DFT results

rhombohedral K₃Bi₃HfSe₈ (R-3m, no. 166), at a temperature of 300 K
functional: r2SCAN+rVV10
median mean free path Λ of thermal energy carriers: 13 nm
thermal-conductivity-weighted median phonon group velocity: 1.6 km s⁻¹
median τ of heat-carrying phonons: 8.2 ps

monoclinic SrYAgSe₃ (P2₁/m, no. 11), at a temperature of 300 K
functional: r2SCAN+rVV10
κL along a in a single 100 nm grain: 0.93 W m-1 K-1
lattice thermal conductivity κL of an individual 100 nm crystallite along the b axis: 1.5 W m-1 K-1
c-axis κph within one 100 nm crystallite: 0.77 W m-1 K-1

monoclinic Na₃ErCl₆ (P2₁/c, no. 14)
functional: r2SCAN+rVV10
isochoric specific heat capacity (298 K): 0.529 kJ/(kg K)

monoclinic BaFe₂(SeO₃)₄ (P2/c, no. 13), at a temperature of 600 K
functional: r2SCAN+U
phononic part of the thermal conductivity for heat flow along the crystallographic a axis: 0.90 W m-1 K-1
κ_lat (b axis): 1.1 W m-1 K-1
lattice thermal conductivity along the c axis: 0.81 W m-1 K-1

tetragonal thallium monoselenide (I4/mcm, no. 140), p-type carriers
functional: HSE06 + SOC
Seebeck coefficient at room temperature and a carrier concentration of 1e+18 cm⁻³: 386 μV K⁻¹
Seebeck coefficient at room temperature and a carrier concentration of 1e+19 cm⁻³: 197 μV K⁻¹
Seebeck coefficient at room temperature and a carrier concentration of 1e+20 cm⁻³: 60 μV K⁻¹

tetragonal SrLaRu₂Ge₂ (P4mm, no. 99)
functional: r2SCAN
bulk resistivity at room temperature: 78.0 micro-ohm cm

trigonal CaZn₂As₂ (P-3m1, no. 164), p-type carriers
functional: r2SCAN + SOC
remark: The undoped crystal's own electrons and holes change the coefficient by 10 μV/K or more up to 10¹⁸ per cm³ at 900 K, and the second set's often at heavier doping and lower temperature too. Those values hang on the gap, and on giving electrons and holes the same relaxation time. r2SCAN usually makes a gap too narrow. HSE06 gives these bands a gap of 1.18 eV
Seebeck coefficient at 600 K and a carrier concentration of 1e+18 cm⁻³: 499 μV K⁻¹
Seebeck coefficient at 600 K and a carrier concentration of 1e+19 cm⁻³: 308 μV K⁻¹
Seebeck coefficient at 600 K and a carrier concentration of 1e+20 cm⁻³: 145 μV K⁻¹
Seebeck coefficient at 600 K and a carrier concentration of 1e+21 cm⁻³: 58 μV K⁻¹

rhombohedral ordered Hg₀.₂Cd₀.₈Se (R3m, no. 160), conduction electrons
functional: r2SCAN + SOC
remark: The undoped crystal's own electrons and holes change the coefficient by 10 μV/K or more up to 10¹⁸ per cm³ at 900 K, and the second set's often at heavier doping and lower temperature too. Those values hang on the gap, and on giving electrons and holes the same relaxation time. r2SCAN usually makes a gap too narrow. HSE06 gives these bands a gap of 0.86 eV
maximum power factor divided by relaxation time at room temperature: 0.92 ×10¹⁰ W/(m K² s)
maximum power factor divided by relaxation time at 600 K: 2.6 ×10¹⁰ W/(m K² s)
maximum power factor divided by relaxation time at 900 K: 4.7 ×10¹⁰ W/(m K² s)

D019 MoIr₃, at a temperature of 600 K
functional: r2SCAN
ω at 50% κph accumulation: 104 cm^-1
ω at 90% κph accumulation: 166 cm^-1

monoclinic CsC₂N₅ (C2/c, no. 15), p-type carriers
functional: r2SCAN + SOC
remark: The holes are so heavy that they may hop rather than move in bands, which the calculation assumes
Seebeck coefficient at 900 K and a carrier concentration of 1e+18 cm⁻³: 818 μV K⁻¹
Seebeck coefficient at 900 K and a carrier concentration of 1e+19 cm⁻³: 619 μV K⁻¹
Seebeck coefficient at 900 K and a carrier concentration of 1e+20 cm⁻³: 421 μV K⁻¹
Seebeck coefficient at 900 K and a carrier concentration of 1e+21 cm⁻³: 221 μV K⁻¹

orthorhombic BiAlO₄ (Cmmm, no. 65)
functional: r2SCAN
Frohlich constant for electrons: 0.678
electron polaron binding energy: 49 meV
electron-polaron mass m_pol: 0.20 m_e
hole–LO-phonon Fröhlich coupling αh: 1.95
polaronic binding energy of a hole: 142 meV
hole polaron effective mass: 2.1 m_e

orthorhombic ZnAlCrS₄ (Imma, no. 74)
functional: r2SCAN
root-mean-square displacement of chromium atoms along a at 298 K: 0.073 Å
RMS atomic displacement (Cr, b axis, 298 K): 0.070 Å
rms displacement of Cr along c at 298 K: 0.072 Å
root-mean-square displacement of sulfur atoms along a at 298 K: 0.076 Å
RMS atomic displacement (S, b axis, 298 K): 0.076 Å
rms displacement of S along c at 298 K: 0.076 Å

cubic Hf₃In (Pm-3m, no. 221)
functional: r2SCAN
critical temperature for superconductivity with Coulomb parameter μ* = 0.10: 0.41 K
critical temperature for superconductivity with Coulomb parameter μ* = 0.16: 0.00 K

monoclinic Ca₆Se₅S (C2/m, no. 12), conduction electrons
functional: r2SCAN + SOC
Seebeck coefficient at 600 K and a carrier concentration of 1e+18 cm⁻³: -587 μV K⁻¹
Seebeck coefficient at 600 K and a carrier concentration of 1e+19 cm⁻³: -389 μV K⁻¹
Seebeck coefficient at 600 K and a carrier concentration of 1e+20 cm⁻³: -200 μV K⁻¹
Seebeck coefficient at 600 K and a carrier concentration of 1e+21 cm⁻³: -57 μV K⁻¹

MgCdS2 (P3m1)
functional: r2SCAN
high-frequency relative permittivity: 4.50
ionic dielectric constant: 2.97
refractive index: 2.12
optical anisotropy Δn: 0.008
below-gap reflectance: 0.129
electronic polarizability: 12.4 Å³ per formula unit

orthorhombic InSe₂O₅F (C222₁, no. 20), at a temperature of 300 K
functional: r2SCAN
ω at 50% κph accumulation: 37 cm^-1
ω at 90% κph accumulation: 76 cm^-1

rhombohedral ZnAl₄As₄Se (R3m, no. 160), conduction electrons
functional: HSE06 + SOC
Seebeck coefficient at 900 K and a carrier concentration of 1e+18 cm⁻³: -612 μV K⁻¹
Seebeck coefficient at 900 K and a carrier concentration of 1e+19 cm⁻³: -415 μV K⁻¹
Seebeck coefficient at 900 K and a carrier concentration of 1e+20 cm⁻³: -223 μV K⁻¹
Seebeck coefficient at 900 K and a carrier concentration of 1e+21 cm⁻³: -75 μV K⁻¹

rhombohedral ScNb₃(PO₄)₆ (R3, no. 146)
functional: r2SCAN
static dielectric constant κ: 11.0

monoclinic KYSiS₄ (P2₁, no. 4)
functional: r2SCAN
remark: signs depend on the cell's orientation
piezoelectric modulus d14: -3.5 pC/N
piezoelectric modulus d16: -3.9 pC/N
piezoelectric modulus d21: 1.3 pC/N
piezoelectric modulus d22: 4.1 pC/N
piezoelectric modulus d23: -4.0 pC/N
piezoelectric modulus d25: -0.7 pC/N

PtGa (P213), holes
functional: r2SCAN + SOC
remark: The undoped crystal's own electrons and holes change the coefficient by 10 μV/K or more up to 10²¹ per cm³ at 300 K, up to 10²¹ at 600 K and up to 10²¹ at 900 K, and the second set's often at heavier doping and lower temperature too. Those values hang on the overlap, and on giving electrons and holes the same relaxation time. HSE06 gives these bands no gap
Seebeck coefficient at 600 K and a carrier concentration of 1e+18 cm⁻³: 30 μV K⁻¹
Seebeck coefficient at 600 K and a carrier concentration of 1e+19 cm⁻³: 30 μV K⁻¹
Seebeck coefficient at 600 K and a carrier concentration of 1e+20 cm⁻³: 30 μV K⁻¹
Seebeck coefficient at 600 K and a carrier concentration of 1e+21 cm⁻³: 31 μV K⁻¹

BaYAgTe2Se (Cmcm), at 600 K
functional: r2SCAN+rVV10
κL along a in a single 100 nm grain: 0.96 W m-1 K-1
lattice thermal conductivity κL of an individual 100 nm crystallite along the b axis: 0.55 W m-1 K-1
c-axis κph within one 100 nm crystallite: 0.79 W m-1 K-1

YMoN3 (P21/m)
functional: r2SCAN
ωLO,max: 998 cm^-1

rhombohedral Ag₂NiO₂ (R-3m, no. 166)
functional: r2SCAN+U
rms displacement of Ag along c at 298 K: 0.087 Å
u_rms,⊥c(Ag, 298 K): 0.099 Å
rms displacement of Ni along c at 298 K: 0.080 Å
u_rms,⊥c(Ni, 298 K): 0.068 Å
rms displacement of O along c at 298 K: 0.112 Å
u_rms,⊥c(O, 298 K): 0.105 Å

NiV2O6 (C2/c), at 300 K
functional: r2SCAN+U
median mean free path Λ of thermal energy carriers: 6.4 nm
thermal-conductivity-weighted median phonon group velocity: 2.7 km s⁻¹
median τ of heat-carrying phonons: 3.0 ps

rhombohedral SbAsTeSe₂ (R3m, no. 160)
functional: r2SCAN+rVV10
average volume per atom: 26.8 Å³ per atom

monoclinic MgZn₂Se₃ (Cc, no. 9)
functional: r2SCAN
effective e33 along the optimum direction: 0.11 C m⁻²
effective d33 along the optimum direction: 1.6 pC/N
highest shear-mode piezoelectric charge coefficient: 2.8 pC/N
absolute value of the hydrostatic piezoelectric charge coefficient: 0.0 pC/N
largest longitudinal piezoelectric voltage constant: 20.5 mV m/N
largest squared electromechanical coupling coefficient for thickness vibration: 0.1 %

orthorhombic copper sesquioxide (Fdd2, no. 43), at a temperature of 600 K
functional: r2SCAN
phononic part of the thermal conductivity for heat flow along the crystallographic a axis: 16 W m-1 K-1
κ_lat (b axis): 13 W m-1 K-1
lattice thermal conductivity along the c axis: 6.9 W m-1 K-1

tetragonal AgIn₂SbTe₂ (I-4m2, no. 119), p-type carriers
functional: HSE06 + SOC
maximum power factor divided by relaxation time at room temperature: 4.7 ×10¹⁰ W/(m K² s)
maximum power factor divided by relaxation time at 600 K: 14 ×10¹⁰ W/(m K² s)
maximum power factor divided by relaxation time at 900 K: 26 ×10¹⁰ W/(m K² s)

CoSiO3 (Pbca)
functional: r2SCAN+U
single-axis rms displacement u_rms (Co, 298 K): 0.076 Å
single-axis rms displacement u_rms (Si, 298 K): 0.063 Å
single-axis rms displacement u_rms (O, 298 K): 0.080 Å

tetragonal CuHg₂AlSe₄ (I-4, no. 82)
functional: r2SCAN+rVV10
remark: without LO-TO splitting
highest phonon wavenumber at q = 0 (without LO–TO splitting): 357 cm^-1

La3Ru (Pnma)
functional: r2SCAN
average phonon frequency of the La atoms: 77 cm^-1
average phonon frequency of the Ru atoms: 73 cm^-1

tetragonal CaSnO₂S (P4mm, no. 99)
functional: r2SCAN
ωLO,max: 680 cm^-1